* orthorhombic CoNiN2Cl2 (Amm2): LDA (remark: not the ground state) net spin moment 0.1 μB per atom
* orthorhombic Sr3Fe8B6 (strontium iron boride) (Fmmm): GGA-PBE net spin moment 0.5 μB per atom
* tetragonal Fe2Co2Pt intermetallic (I4mm): GGA-PBE net spin moment 1.8 μB per atom
* hexagonal TiSTe (P-6m2): LDA net spin moment 0.0 μB per atom